Computed values

SiF(CH3)3* → SiF(CH3)2* + CH3* on Mo(110) | r²SCAN+rVV10//rev-vdW-DF2 (remark: the same calculation in rev-vdW-DF2 missed its lab check; a lower path, on which other bonds change too, may exist) | activation energy from the adsorbed reactant: 1.57 eV | transition-state energy referenced to the vapour-phase reactant: 0.89 eV
the reaction CH3NH* → CH2NH* + H* on Si/Ti-terminated C54-TiSi2(131) (axes a < b < c) | optB88-vdW//rev-vdW-DF2 (remark: the same calculation in rev-vdW-DF2 missed its lab check; the barrier may be too low, as DFT didn't follow the whole path) | activation energy from the adsorbed reactant: 1.05 eV
reaction Ni(tmeda)Cl2* → NiCl2* + tmeda* on Al/Ni-terminated NiAl(110), tmeda: tetramethylethylenediamine | RPBE//rev-vdW-DF2 (remark: may be bound too weakly, as this method favours another spin; the path may rise further; only an estimate, as no saddle converged) | activation energy from the adsorbed reactant: 0.53 eV | transition-state energy referenced to the vapour-phase reactant: 0.45 eV
bond-breaking step that turns adsorbed SiClF2 into adsorbed SiF2 plus chlorine adatom on Co/Si-terminated CoSi(100) | rev-vdW-DF2 (remark: this method missed its lab check; the top lies below the separated reactants or products) | activation energy from the adsorbed reactant: 0.14 eV
reaction Mo(CH3NCH2)(N(CH3)2)* → Mo(N(CH3)2)* + CH3NCH2* on Si-terminated hexagonal MoSi2(10-11) | r²SCAN+rVV10//rev-vdW-DF2 (remark: the same calculation in rev-vdW-DF2 missed its lab check; only an estimate, as no saddle converged) | activation energy from the adsorbed reactant: 0.11 eV
dissociation of adsorbed AlH into adsorbed Al and H on Rh(111) | r²SCAN+rVV10//rev-vdW-DF2 (remark: the same calculation in rev-vdW-DF2 missed its lab check; an earlier saddle may be higher; the slab's lower magnetic state isn't used) | activation energy from the adsorbed reactant: 0.09 eV
dissociation of adsorbed HF into adsorbed F and H on Ir(111) | rev-vdW-DF2 (remark: this method missed its lab check) | activation energy from the adsorbed reactant: 0.50 eV | transition-state energy referenced to the vapour-phase reactant: 0.34 eV
Br atom transfer from adsorbed AlHBr to the Al-terminated Al3Ta(110) surface, leaving AlH* | RPBE//rev-vdW-DF2 | activation energy from the adsorbed reactant: 0.58 eV
the reaction EtCpH* → (EtCp)* + H* on Ni(111), EtCpH: 1-ethylcyclopentadiene | r²SCAN+rVV10//rev-vdW-DF2 (remark: the same calculation in rev-vdW-DF2 missed its lab check) | activation energy from the adsorbed reactant: 0.27 eV | transition-state energy referenced to the vapour-phase reactant: -1.69 eV
SiBrI* → SiBr* + I* on Si-terminated TiSi(210) (b < c < a) | r²SCAN+rVV10//rev-vdW-DF2 (remark: the same calculation in rev-vdW-DF2 missed its lab check) | activation energy from the adsorbed reactant: 0.18 eV
reaction ring-C6* → chain-C6* on Ru/Si-terminated CsCl-type RuSi(110), chain-C6: a chain of bare carbon atoms, ring-C6: a ring of bare carbon atoms | r²SCAN+rVV10//rev-vdW-DF2 (remark: the same calculation in rev-vdW-DF2 missed its lab check; the surface itself rearranges) | activation energy from the adsorbed reactant: 1.51 eV
reaction Ru(C2H5)Cp(CO)2* → Ru(C2H4)Cp(CO)2* + H* on Ru(0001) precovered with 1.9 (Cp) per nm², 1.59 nm² cell | rev-vdW-DF2 (remark: this method missed its lab check on clean surfaces' barriers) | activation energy from the adsorbed reactant: 0.91 eV | transition-state energy referenced to the vapour-phase reactant: -1.89 eV | coverage-induced shift of the transition-state energy from its clean-surface value, both relative to the gas phase: 0.22 eV
the reaction CH3CNCH3* → CH3NCCH2* + H* on Al-terminated RuAl(100) | RPBE//rev-vdW-DF2 | activation energy from the adsorbed reactant: 1.54 eV
bond-breaking step that turns adsorbed CH2NH into adsorbed CH2N plus hydrogen adatom on N/Ti-terminated TiN(100) | r²SCAN+rVV10//rev-vdW-DF2 (remark: the same calculation in rev-vdW-DF2 missed its lab check) | activation energy from the adsorbed reactant: 1.14 eV | transition-state energy referenced to the vapour-phase reactant: 0.00 eV
the reaction CHNH2* → NH2* + CH* on Al-terminated Al3Ti(110) | r²SCAN+rVV10//rev-vdW-DF2 (remark: the same calculation in rev-vdW-DF2 missed its lab check) | activation energy from the adsorbed reactant: 0.61 eV
bond-breaking step that turns adsorbed AlCl3I into adsorbed AlCl3 plus iodine adatom on Al/Sc-terminated Al3Sc(111) | r²SCAN+rVV10//rev-vdW-DF2 (remark: the same calculation in rev-vdW-DF2 missed its lab check) | activation energy from the adsorbed reactant: 0.19 eV
dissociation of Al(acac)Cl2* into AlCl2* and acac* on Al/Ir-terminated IrAl(110), acac: acetylacetonate | r²SCAN+rVV10//rev-vdW-DF2 (remark: the same calculation in rev-vdW-DF2 missed its lab check) | activation energy from the adsorbed reactant: 1.04 eV | transition-state energy referenced to the vapour-phase reactant: -1.11 eV
WCl6* dissociation to WCl5* + Cl* at the (110) surface of tungsten | rev-vdW-DF2 (remark: this method missed its lab check; it probably has a faster way to split) | activation energy from the adsorbed reactant: 0.14 eV | transition-state energy referenced to the vapour-phase reactant: -3.01 eV
dissociation step *AlH(CH3) → *AlH + *CH3 on the (110) facet of CoAl terminated by both Al and Co | optB88-vdW//rev-vdW-DF2 (remark: the same calculation in rev-vdW-DF2 missed its lab check) | activation energy from the adsorbed reactant: 1.58 eV
H loss from cyclo[C(CH2CH3)CH2CH2CH2CH]* to the surface, giving cyclo[C(CH2CH3)CH2CH2CHCH]* + H*, on Ni/Si-terminated NiSi(111) | optB88-vdW//rev-vdW-DF2 (remark: the same calculation in rev-vdW-DF2 missed its lab check) | activation energy from the adsorbed reactant: 1.25 eV | transition-state energy referenced to the vapour-phase reactant: -0.45 eV
bond scission of adsorbed Co(CO)3(NO) that gives Co(CO)3* and NO* on the Si-terminated (111) surface of CoSi2 | optB88-vdW//rev-vdW-DF2 (remark: the same calculation in rev-vdW-DF2 missed its lab check; the path may rise further; only an estimate, as no saddle converged) | activation energy from the adsorbed reactant: 0.48 eV | transition-state energy referenced to the vapour-phase reactant: -0.03 eV
the reaction CH4* → CH3* + H* on Mo/N-terminated β-Mo2N(001) | r²SCAN+rVV10//rev-vdW-DF2 (remark: the same calculation in rev-vdW-DF2 missed its lab check) | activation energy from the adsorbed reactant: 0.81 eV | transition-state energy referenced to the vapour-phase reactant: 0.51 eV